ordered CsSn0.5Ge0.5Br3 (P4/mmm) was studied in PET-OMat-S (machine-learned potential), where its atomic volume equals 38 Å³ per atom.